DFT results

- CsHf2O12P3 in R-3c: r²SCAN effective mass of holes in the a–b plane 7.5 m₀, effective mass of holes in the c direction 8.2 m₀
- Cl6FrMo in C2/c: r2SCAN+U+rVV10 conduction-band effective mass 4.70 m₀
- GaPd3Pt in Pnma: r²SCAN R at λ = 450 nm 56 %, R at λ = 550 nm 61 %, R at λ = 633 nm 64 %, R at λ = 650 nm 64 %
- Ti2O3 in Immm: r2SCAN+U shifted to the HSE06 gap index of refraction for a-polarized light (589 nm) 2.30, refractive index along the b axis at 589 nm 2.32, index of refraction along c at a wavelength of 589 nm 2.38
- Mn6Sn6Zr in P6/mmm: r²SCAN electron occupation of the 4d subshell per zirconium atom 3.3, barycentre of the filled part of the Zr 4d band referenced to the Fermi energy -1.79 eV, electron occupation of the 3d subshell per manganese atom 5.7, barycentre of the filled part of the Mn 3d band referenced to the Fermi energy -2.79 eV, electron occupation of the 5s subshell per tin atom 1.5, barycentre of the filled part of the Sn 5s band referenced to the Fermi energy -7.77 eV
- BaInRhZn2 in P4/mmm: r²SCAN R at λ = 450 nm 54 %, R at λ = 550 nm 44 %, R at λ = 633 nm 41 %, R at λ = 650 nm 41 %
- Sn3(PO4)F3 in R3: r²SCAN effective mass of holes in the a–b plane 3.3 m₀, effective mass of holes in the c direction 5.4 m₀
- Na6Sb4Tl in C2/c: r2SCAN+rVV10 ε_2 at 0.5 eV excluding the intraband (Drude) term 25, ε_2 at 0.75 eV excluding the intraband (Drude) term 18, ε_2 at 1 eV excluding the intraband (Drude) term 14, ε_2 at 1.25 eV excluding the intraband (Drude) term 13, ε_2 at 1.5 eV excluding the intraband (Drude) term 16, ε_2 at 2 eV excluding the intraband (Drude) term 12
- AuCsSSe2 in C2/c: HSE calculated smallest valence-to-conduction band separation at the same k-point 2.33 eV, calculated E_g^SOC 2.06 eV, calculated SOC-corrected minimum direct gap 2.26 eV
- As2Ni3Sc in C2/m: r²SCAN volume 13.9 Å³/atom
- AgMgO8S2 in P2_1/c: HSE calculated smallest valence-to-conduction band separation at the same k-point 2.25 eV
- AcBr6MgRb in P-31c: r2SCAN+rVV10 occupied Br 4p band centre relative to the VBM -0.90 eV
- BC4KN4 in I4_1/a: r²SCAN N quadrupolar coupling constant C_Q (absolute value) 4.32 MHz, highest NQR transition frequency for N 3.27 MHz
- Cr2Ti2O7 in C2/m: HSE calculated bandgap 3.81 eV
- AsGaTi4 in P4/mcc: r²SCAN unscreened plasma frequency 2.87 eV, √⟨v_F²⟩ 3.36 ×10⁵ m/s, product of electrical resistivity ρ and carrier mean free path λ 22.2 ×10⁻¹⁶ Ω m², minimum plasma energy ħω_p 2.28 eV, largest principal plasma frequency 3.79 eV, figure of merit ρλ along the optimal transport axis 13.6 ×10⁻¹⁶ Ω m²
- ZrTiZn2 in P4/mmm: r²SCAN ε_2 at 0.5 eV excluding the intraband (Drude) term 49, ε_2 at 0.75 eV excluding the intraband (Drude) term 44, ε_2 at 1 eV excluding the intraband (Drude) term 34, ε_2 at 1.25 eV excluding the intraband (Drude) term 29, ε_2 at 1.5 eV excluding the intraband (Drude) term 32, ε_2 at 2 eV excluding the intraband (Drude) term 22
- CEuFO3 in C2: r²SCAN opposite-spin valence band edge below the VBM 0.24 eV, energy of the other spin channel's band edge above the conduction band minimum 4.19 eV
- CaCs2H6Ru in P-3m1: r²SCAN nearest-neighbour Ru–H distance 1.75 Å, nearest-neighbour Ca–H distance 2.29 Å, nearest-neighbour Cs–H distance 3.01 Å
- RbTe2Y in P6_3/mmc: r2SCAN+rVV10 electron occupation of the 4p subshell per rubidium atom 6.0, occupied Rb 4p band centre relative to the VBM -11.20 eV, electron occupation of the 4d subshell per yttrium atom 1.8, electron occupation of the 5s subshell per tellurium atom 1.7, occupied Te 5s band centre relative to the VBM -10.01 eV, electron occupation of the 5p subshell per tellurium atom 4.9
- As2Cs2Pd in Cmcm: r2SCAN+rVV10 stiffness coefficient c44 10.7 GPa, stiffness coefficient c55 8.6 GPa, stiffness coefficient c66 15.2 GPa
- NbVAu in Fmm2: r²SCAN main component V_zz of the EFG tensor at Nb 4.13 ×10²¹ V/m², Nb quadrupolar asymmetry parameter η_Q 0.23, Nb quadrupolar coupling constant C_Q (absolute value) 31.9 MHz, highest NQR transition frequency for Nb 5.30 MHz, main component V_zz of the EFG tensor at V 1.62 ×10²¹ V/m², V quadrupolar asymmetry parameter η_Q 0.56
- LaPdPt in Cmcm: r²SCAN average partial charge on lanthanum by Bader partitioning 1.55 e, average partial charge on palladium by Bader partitioning -0.67 e, average partial charge on platinum by Bader partitioning -0.88 e
- Cs2F8PaTl in I-4m2: HSE calculated smallest valence-to-conduction band separation at the same k-point 5.42 eV, calculated E_g^SOC 5.18 eV, calculated SOC-corrected minimum direct gap 5.22 eV
- half-Heusler MgPdSb in F-43m: r²SCAN unscreened plasma frequency 6.33 eV, √⟨v_F²⟩ 8.91 ×10⁵ m/s, product of electrical resistivity ρ and carrier mean free path λ 11.4 ×10⁻¹⁶ Ω m²